gaseous SnMeI2, name: diiodo(methyl)tin / ωB97M-V//ωB97X-D3(BJ) / Sn 5p contribution to the hole orbital after ionisation without geometry relaxation: 35 % / I 5p contribution to the hole orbital after ionisation without geometry relaxation: 32 % / Sn 5s contribution to the hole orbital after ionisation without geometry relaxation: 18 % / C 2p contribution to the hole orbital after ionisation without geometry relaxation: 9 % / √⟨r²⟩ of the orbital emptied upon vertical ionization: 2.3 Å
gaseous Sn(SiH3), name: (silyl)tin / ωB97M-V//ωB97X-D3(BJ) / Sn 5p contribution to the hole orbital after ionisation without geometry relaxation: 92 % / H 1s contribution to the hole orbital after ionisation without geometry relaxation: 4 % / √⟨r²⟩ of the orbital emptied upon vertical ionization: 1.9 Å
gaseous Sn(OEt), name: ethoxotin / ωB97M-V//ωB97X-D3(BJ) / Sn 5p contribution to the hole orbital after ionisation without geometry relaxation: 94 % / √⟨r²⟩ of the orbital emptied upon vertical ionization: 1.9 Å
gaseous SnHMe2, name: hydridodimethyltin / ωB97M-V//ωB97X-D3(BJ) / Sn 5p contribution to the hole orbital after ionisation without geometry relaxation: 65 % / Sn 5s contribution to the hole orbital after ionisation without geometry relaxation: 13 % / C 2p contribution to the hole orbital after ionisation without geometry relaxation: 10 % / H 1s contribution to the hole orbital after ionisation without geometry relaxation: 8 % / √⟨r²⟩ of the orbital emptied upon vertical ionization: 1.8 Å
gaseous SnH(vinyl), name: hydrido(vinyl)tin / ωB97M-V//ωB97X-D3(BJ) / Sn 5p contribution to the hole orbital after ionisation without geometry relaxation: 49 % / Sn 5s contribution to the hole orbital after ionisation without geometry relaxation: 22 % / H 1s contribution to the hole orbital after ionisation without geometry relaxation: 13 % / C 2p contribution to the hole orbital after ionisation without geometry relaxation: 12 % / √⟨r²⟩ of the orbital emptied upon vertical ionization: 1.9 Å
gaseous SnEt2, name: diethyltin / ωB97M-V//ωB97X-D3(BJ) / Sn 5p contribution to the hole orbital after ionisation without geometry relaxation: 44 % / C 2p contribution to the hole orbital after ionisation without geometry relaxation: 25 % / Sn 5s contribution to the hole orbital after ionisation without geometry relaxation: 18 % / H 1s contribution to the hole orbital after ionisation without geometry relaxation: 7 % / √⟨r²⟩ of the orbital emptied upon vertical ionization: 2.0 Å
gaseous SnH2F, name: fluorodihydridotin / ωB97M-V//ωB97X-D3(BJ) / Sn 5p contribution to the hole orbital after ionisation without geometry relaxation: 56 % / Sn 5s contribution to the hole orbital after ionisation without geometry relaxation: 17 % / H 1s contribution to the hole orbital after ionisation without geometry relaxation: 16 % / F 2p contribution to the hole orbital after ionisation without geometry relaxation: 7 % / vacated-MO fraction outside the free atoms' occupied AO shells (vertical ionization): 5 % / √⟨r²⟩ of the orbital emptied upon vertical ionization: 1.7 Å
gaseous SnHEt, name: ethylhydridotin / ωB97M-V//ωB97X-D3(BJ) / Sn 5p contribution to the hole orbital after ionisation without geometry relaxation: 47 % / C 2p contribution to the hole orbital after ionisation without geometry relaxation: 21 % / Sn 5s contribution to the hole orbital after ionisation without geometry relaxation: 18 % / H 1s contribution to the hole orbital after ionisation without geometry relaxation: 10 % / √⟨r²⟩ of the orbital emptied upon vertical ionization: 1.9 Å